Relaxed structures from a DFT study of an As dangling bond (backed by two Ga) near the interface of Al2O3 on As-terminated GaAs(001)

They can include metastable forms and reference structures, such as a clean host or a free molecule. Learned potentials proposed many of the starting structures, and made any amorphous part.

A reaction's end (Al56As56ClGa48H4O78, net moment 1 μB), relaxed in HSE06:
243
Lattice="11.3358 0 0 0 11.3358 0 -0.0883 -0.3394 31.3893" pbc="T T T"
As 9.622 3.473 0.031
As 3.622 3.527 0.262
As 1.103 6.518 0.255
As 7.547 7.33 0.308
As 0.861 0.402 0.378
H 0.038 5.464 0.511
As 10.33 10.039 0.553
As 4.852 10.162 0.743
As 6.551 0.588 0.919
Ga 8.574 5.291 1.386
Ga 11.158 2.538 1.619
Ga 2.7 5.282 1.683
Ga 5.372 2.687 1.752
Ga 0.03 8.071 1.798
Ga 5.891 8.178 1.872
Ga 2.745 11.025 1.889
Ga 8.568 10.947 2.073
As 7.066 3.983 2.998
As 4.225 6.748 3.044
As 1.311 3.863 3.148
As 9.829 6.688 3.115
As 1.424 9.491 3.248
As 4.116 1.174 3.282
As 9.93 1.173 3.285
As 7.134 9.545 3.443
Ga 5.636 5.336 4.495
Ga 8.4 2.579 4.574
Ga 11.26 5.304 4.557
Ga 2.857 8.079 4.617
Ga 11.322 10.983 4.632
Ga 2.697 2.553 4.684
Ga 8.535 8.052 4.717
Ga 5.597 11.042 4.658
As 7.043 1.121 6.026
As 9.841 3.935 6.028
As 4.207 3.965 6
As 1.38 6.693 6.001
As 7.008 6.694 6.046
As 4.203 9.569 6.035
As 1.351 1.071 6.082
As 9.917 9.561 6.058
Ga 5.603 2.525 7.42
Ga 0.002 8.139 7.439
Ga 8.463 10.999 7.447
Ga 11.245 2.498 7.462
Ga 2.788 5.332 7.471
Ga 8.433 5.311 7.473
Ga 5.623 8.161 7.457
Ga 2.792 10.988 7.468
As 4.212 1.098 8.85
As 9.876 6.75 8.84
As 9.858 1.078 8.9
As 1.353 3.905 8.879
As 7.013 3.895 8.871
As 4.193 6.768 8.891
As 1.384 9.558 8.87
As 7.035 9.585 8.874
Ga 2.793 2.493 10.291
Ga 8.412 2.489 10.309
Ga 5.61 5.322 10.277
Ga 11.259 5.339 10.287
Ga 8.464 8.146 10.274
Ga 2.779 8.181 10.33
Ga -0.029 10.97 10.283
Ga 5.621 11.031 10.289
As 1.412 1.036 11.696
As 4.2 3.932 11.711
As 9.794 3.958 11.702
As 1.344 6.743 11.719
As 7.058 6.697 11.69
As 4.188 9.643 11.72
As 9.866 9.565 11.688
As 7.014 1.089 11.755
Ga 11.252 2.481 12.962
Ga 5.626 8.155 13.001
Ga 2.77 5.335 13.139
Ga 11.252 8.152 13.132
Ga 8.472 10.98 13.12
Ga 5.607 2.549 13.174
Ga 8.38 5.303 13.258
Ga 2.815 11.032 13.257
As 9.891 1.128 14.435
As 1.298 3.829 14.402
As 4.237 6.823 14.472
As 7.05 9.471 14.455
As 9.851 6.748 14.626
As 1.318 9.557 14.56
As 4.27 1.193 14.684
As 6.967 3.872 14.751
Ga 0.031 -0.163 15.892
Ga 11.153 5.086 15.876
Ga 2.869 8.243 15.94
Ga 8.392 8.148 16.036
Ga 5.792 10.88 15.957
Ga 8.55 2.383 16.076
Ga 2.583 2.599 16.088
Ga 5.375 5.34 16.051
H 5.029 1.849 16.679
As 1.767 6.232 16.939
As 3.817 10.143 17.14
As 9.491 10.101 17.122
As 7.652 0.399 17.446
As 1.414 0.965 17.527
As 10.102 3.607 17.487
As 3.478 4.541 17.452
As 7.002 6.669 17.531
Cl 5.442 2.397 17.831
H 1.266 6.55 18.328
Al 8.691 5.213 18.596
Al 10.041 9.867 19.452
Al 4.287 10.234 19.462
O 9.749 6.116 19.688
Al 6.401 7.405 19.76
O 10.915 8.354 19.907
O 5.37 0.272 20.088
O 5.098 8.728 20.091
O 2.59 10.321 20.123
O 8.204 4.339 20.166
O 2.248 7.481 20.242
O 8.445 10.12 20.172
Al 7.29 0.102 20.31
O 2.755 2.001 20.268
Al 1.487 0.598 20.358
Al 1.221 9.089 20.377
O 0.071 10.665 20.407
O 5.509 3.259 20.484
O 5.145 6.25 20.479
O 8.252 1.598 20.567
Al 4.477 1.783 20.555
O 0.268 1.982 20.645
O 0.378 4.64 20.627
Al 3.955 7.543 20.721
O 2.863 4.684 20.85
Al 1.574 5.907 20.814
O 7.771 7.744 20.807
Al 7.275 3.077 20.861
Al 9.906 4.763 20.922
Al 9.616 7.425 20.911
Al 1.555 3.27 20.956
Al 4.611 4.698 21.172
Al 9.993 1.666 21.299
Al 7.905 9.224 21.892
O 9.688 3.272 22.072
O 9.65 8.891 22.147
O 1.087 9.058 22.15
O 7.233 10.903 22.14
O 9.762 6.059 22.171
O 1.788 0.618 22.261
O 4.428 1.677 22.336
Al 10.965 10.131 22.382
O 10.154 0.4 22.499
O 1.338 6.373 22.526
O 3.778 7.705 22.454
O 7.029 2.902 22.628
O 1.492 3.443 22.898
O 4.868 4.52 22.881
Al 3.412 0.381 23.001
Al 2.088 7.92 23.015
O 4.139 10.227 22.967
O 6.7 8.514 23.18
Al 4.956 8.803 23.269
Al 8.588 3.058 23.441
Al 5.455 2.595 23.451
Al 1.357 1.788 23.553
Al 1.327 5.056 23.712
Al 7.537 0.222 23.763
Al 9.556 5.933 23.897
O 8.663 1.541 24.245
O 11.235 10.334 24.183
O 6.036 0.93 24.371
O 8.511 4.512 24.377
Al 10.072 0.403 24.534
O 2.751 1.12 24.482
O 8.773 7.386 24.461
O -0.013 1.794 24.606
Al 4.615 5.044 24.606
O 2.775 5.591 24.599
O 8.684 10.408 24.565
O 11.114 5.362 24.653
O 2.07 8.481 24.671
Al 6.75 7.661 24.829
O 4.945 8.239 24.942
O 4.962 3.305 24.958
O 6.3 5.93 25.033
Al 9.133 8.88 25.343
Al 0.796 9.519 25.397
Al 7.515 4.894 25.843
Al 3.498 9.001 25.8
O 4.261 10.592 25.948
Al 5.621 0.36 25.999
Al 2.871 0.539 26.171
O 7.592 8.511 26.267
O 10.745 8.752 26.287
Al 0.005 1.981 26.384
Al 2.747 6.025 26.383
O 1.93 10.341 26.392
O 10.329 0.514 26.502
O 4.164 5.031 26.489
Al 10.837 5.112 26.486
O 9.008 5.613 26.613
Al 4.747 3.378 26.73
O 4.47 1.507 26.837
O 1.726 1.86 26.818
O 6.995 0.049 26.928
O 10.64 3.458 26.965
O 6.569 3.832 26.961
O 1.15 5.61 26.962
O 3.181 7.678 26.961
Al 7.732 8.397 27.993
Al 11.133 8.685 28.103
Al 10.348 0.317 28.271
O 3.783 3.148 28.418
Al 8.846 5.645 28.389
O 7.44 6.734 28.494
Al 6.953 0.126 28.641
Al 1.739 2.351 28.562
O 9.426 8.601 28.616
Al 4.459 1.39 28.739
O 11.226 1.768 28.729
Al 6.82 3.569 28.734
O 10.565 5.5 28.661
O 1.053 7.618 28.676
O 0.207 10.339 28.663
Al 2.971 7.708 28.753
O 8.485 4.02 28.88
Al 1.061 5.736 28.895
O 5.154 -0.246 28.997
O 6.248 1.924 28.984
O 8.819 0.016 29.104
O 2.677 0.889 29.074
Al 10.572 3.534 29.065
O 1.089 3.891 29.137
O 2.924 5.899 29.068
O 7.134 9.536 29.218
O 4.851 7.795 29.291
O 5.673 4.861 29.399
O 2.946 9.426 29.377
Al 3.915 4.487 29.626
Al 1.759 10.747 29.557
Al 6.117 6.573 29.739
Al 4.754 9.547 29.743
Al 8.82 9.734 29.947
H 6.835 0.421 30.852

A reaction's end (Al56As56ClGa48H4O78, net moment 1 μB), relaxed in HSE06:
243
Lattice="11.3358 0 0 0 11.3358 0 -0.0883 -0.3394 31.3893" pbc="T T T"
As 9.622 3.463 0.028
As 3.62 3.523 0.264
As 1.102 6.509 0.26
As 7.546 7.323 0.312
As 0.861 0.4 0.38
H 0.037 5.455 0.513
As 10.33 10.037 0.553
As 4.853 10.158 0.742
As 6.55 0.584 0.92
Ga 8.571 5.282 1.379
Ga 11.158 2.529 1.616
Ga 5.369 2.682 1.749
Ga 2.7 5.274 1.685
Ga 0.026 8.065 1.795
Ga 5.889 8.171 1.87
Ga 2.744 11.018 1.886
Ga 8.566 10.942 2.073
As 7.065 3.975 2.994
As 4.222 6.742 3.042
As 1.307 3.854 3.146
As 9.825 6.68 3.11
As 1.422 9.484 3.244
As 4.112 1.167 3.278
As 9.927 1.168 3.284
As 7.13 9.539 3.441
Ga 5.633 5.327 4.489
Ga 8.394 2.571 4.569
Ga 11.254 5.295 4.55
Ga 2.852 8.07 4.612
Ga 11.317 10.974 4.626
Ga 2.691 2.542 4.679
Ga 8.531 8.042 4.71
Ga 5.59 11.035 4.652
As 7.036 1.113 6.019
As 9.835 3.927 6.022
As 4.204 3.954 5.99
As 1.374 6.683 5.993
As 7.005 6.685 6.04
As 4.197 9.56 6.03
As 1.345 1.06 6.077
As 9.912 9.552 6.05
Ga 5.596 2.515 7.413
Ga -0.005 8.128 7.428
Ga 5.618 8.152 7.447
Ga 8.454 10.989 7.433
Ga 11.236 2.486 7.452
Ga 2.783 5.318 7.455
Ga 8.429 5.302 7.467
Ga 2.782 10.974 7.462
As 4.204 1.085 8.84
As 9.873 6.741 8.834
As 9.845 1.067 8.888
As 1.346 3.894 8.864
As 7.006 3.886 8.864
As 4.186 6.752 8.874
As 1.372 9.543 8.864
As 7.031 9.574 8.864
Ga 2.777 2.475 10.275
Ga 8.401 2.477 10.298
Ga 5.606 5.319 10.265
Ga 11.258 5.326 10.275
Ga 8.46 8.138 10.266
Ga 2.77 8.156 10.311
Ga 5.611 11.016 10.275
Ga 11.285 10.954 10.268
As 1.389 1.018 11.672
As 7.003 1.075 11.743
As 4.189 3.922 11.686
As 9.79 3.948 11.685
As 1.34 6.725 11.717
As 7.054 6.693 11.684
As 4.177 9.613 11.692
As 9.852 9.554 11.69
Ga 11.235 2.461 12.943
Ga 5.631 8.161 12.994
Ga 5.58 2.534 13.144
Ga 2.764 5.304 13.126
Ga 11.248 8.14 13.126
Ga 8.445 10.964 13.123
Ga 8.39 5.3 13.239
Ga 2.805 11.009 13.207
As 9.868 1.123 14.423
As 1.298 3.787 14.397
As 4.245 6.808 14.462
As 1.316 9.538 14.548
As 6.999 9.499 14.481
As 4.253 1.132 14.611
As 9.844 6.75 14.631
As 6.985 3.843 14.713
Ga 11.134 5.05 15.858
Ga 2.911 8.267 15.937
Ga -0.015 11.137 15.872
Ga 2.555 2.34 15.982
Ga 5.566 5.421 15.996
Ga 8.39 8.194 16.024
Ga 5.735 10.967 15.976
Ga 8.525 2.369 16.081
As 1.77 6.231 16.896
As 3.485 4.475 17.045
As 9.43 10.156 17.141
As 3.787 10.15 17.167
As 7.57 0.467 17.462
As 1.355 0.905 17.526
As 10.103 3.589 17.476
As 7.053 6.69 17.558
Cl 4.918 2.046 18.073
H 1.453 6.357 18.366
H 3.564 4.473 18.541
Al 8.723 5.198 18.613
Al 10.014 9.894 19.468
Al 4.297 10.252 19.495
O 9.772 6.116 19.698
Al 6.388 7.415 19.78
O 10.897 8.377 19.893
O 5.091 8.725 20.087
O 2.583 10.331 20.138
O 5.399 0.203 20.19
O 8.244 4.329 20.172
O 2.231 7.485 20.24
O 8.415 10.133 20.188
Al 4.503 1.846 20.336
O 2.714 2.018 20.281
Al 7.257 0.102 20.412
Al 1.482 0.61 20.405
Al 1.207 9.104 20.377
O 0.059 10.678 20.424
O 5.537 3.349 20.52
O 5.124 6.265 20.472
O 8.234 1.6 20.61
O 0.383 4.641 20.645
O 0.244 1.986 20.667
Al 3.938 7.56 20.725
O 2.873 4.7 20.823
Al 1.573 5.912 20.837
O 7.772 7.74 20.81
Al 7.271 3.099 20.877
Al 9.915 4.764 20.949
Al 9.62 7.431 20.91
Al 1.548 3.265 20.978
Al 4.616 4.722 21.211
Al 9.976 1.673 21.332
Al 7.905 9.213 21.916
O 9.694 3.282 22.106
O 9.65 8.89 22.149
O 1.075 9.055 22.15
O 4.447 1.725 22.243
O 9.767 6.071 22.182
O 7.254 10.889 22.202
O 1.792 0.623 22.276
Al 10.959 10.134 22.393
O 10.146 0.4 22.523
O 1.348 6.376 22.543
O 3.77 7.727 22.456
O 7.032 2.936 22.649
Al 3.464 0.431 22.945
O 1.503 3.455 22.911
O 4.856 4.571 22.912
Al 2.084 7.934 23.025
O 4.144 10.249 22.977
O 6.693 8.499 23.185
Al 4.953 8.821 23.275
Al 5.432 2.619 23.417
Al 8.582 3.071 23.466
Al 1.386 1.795 23.568
Al 1.332 5.063 23.733
Al 7.542 0.233 23.808
Al 9.56 5.944 23.909
O 11.232 10.329 24.19
O 8.67 1.554 24.272
O 6.025 0.938 24.369
O 8.517 4.528 24.397
Al 10.082 0.408 24.542
O 2.804 1.146 24.463
O 8.779 7.398 24.472
O 0.01 1.79 24.614
Al 4.616 5.057 24.633
O 2.773 5.601 24.623
O 8.691 10.416 24.597
O 11.117 5.371 24.665
O 2.069 8.486 24.68
Al 6.744 7.668 24.841
O 4.941 8.247 24.947
O 4.959 3.311 24.953
O 6.301 5.941 25.06
Al 9.136 8.886 25.362
Al 0.797 9.525 25.406
Al 3.497 9.01 25.806
Al 7.519 4.904 25.86
Al 5.621 0.37 25.997
O 4.268 10.596 25.961
Al 2.884 0.549 26.151
O 7.59 8.514 26.279
O 10.751 8.755 26.301
Al 0.018 1.984 26.391
Al 2.747 6.03 26.403
O 1.934 10.358 26.385
O 10.34 0.519 26.508
O 4.165 5.033 26.507
Al 10.837 5.116 26.496
O 9.014 5.621 26.632
Al 4.75 3.376 26.725
O 4.475 1.514 26.84
O 1.742 1.868 26.813
O 6.998 0.062 26.924
O 10.648 3.461 26.973
O 6.57 3.832 26.966
O 1.147 5.617 26.978
O 3.179 7.687 26.97
Al 7.733 8.393 28.004
Al 11.135 8.686 28.114
Al 10.356 0.322 28.274
O 3.776 3.146 28.422
Al 8.85 5.644 28.408
O 7.441 6.732 28.506
Al 6.956 0.131 28.637
Al 1.761 2.359 28.56
O 9.428 8.6 28.624
Al 4.462 1.389 28.74
O 11.241 1.769 28.729
Al 6.817 3.57 28.737
O 10.567 5.496 28.684
O 1.055 7.621 28.691
O 0.211 10.341 28.668
Al 2.972 7.713 28.761
O 8.481 4.02 28.89
Al 1.062 5.739 28.909
O 5.159 -0.246 28.996
O 6.247 1.925 28.989
O 8.824 0.021 29.102
O 2.683 0.89 29.08
Al 10.586 3.532 29.07
O 1.1 3.893 29.145
O 2.926 5.903 29.074
O 7.138 9.541 29.222
O 4.853 7.797 29.296
O 5.669 4.86 29.404
O 2.949 9.43 29.382
Al 3.912 4.487 29.627
Al 1.763 10.752 29.558
Al 6.114 6.57 29.745
Al 4.758 9.55 29.743
Al 8.823 9.742 29.946
H 6.835 0.419 30.854
